Simulation summary

| formula | space group | system | theory | remark | result |
|---|---|---|---|---|---|
| β-Si3N4(0001) with 6.0 NH2/nm² and 6.0 NH/nm² | - | band of the N-H stretch of weakly hydrogen-bonded NH2 bonded to Si (one mode per cell) at the reacting site after the step N-H* + HfI4 → N-HfI3* + HI, cell covering 1.5 square nanometres | DFT-PBEsol | such values missed their lab check in r2SCAN+rVV10; the product may have lower forms | harmonic frequency 3322 cm^-1 |
| zinc-blende GaAs | F-43m | Ga on As's site next to O on As's site, charge -1, Cs symmetry, local vibrational mode: the 2nd highest of 2 found about its light atoms | HSE06 at r2SCAN's lattice | - | harmonic frequency calculated in the 64-atom host supercell with one k-point 386 cm^-1 |
| zinc blende SiGe | - | V(Si)–B(Ge), an ordered alloy, charge +1, C3v symmetry, local vibrational mode: the highest of 4, 2-fold degenerate | DFT-r2SCAN | - | harmonic vibrational frequency 676 cm^-1; harmonic frequency calculated in the 64-atom host supercell with one k-point 675 cm^-1; mode wavenumber in the harmonic approximation (defect B as B-10 rather than B-11) 702 cm^-1 |
| clean Mo(110) surface | - | gain peak (mostly the scissor of CH2 bonded to two Mo and N) in the infrared difference spectrum (after less before, reacting groups only, field normal to the surface, 20 cm-1 line width) of the step NMe2* → MeN=CH2* + H* (earlier: NMe2 is adsorbed alone), cell covering 1.1 square nanometres | r2SCAN+rVV10 | such values missed their lab check in r2SCAN+rVV10; the product may have lower forms | harmonic frequency 1436 cm^-1 |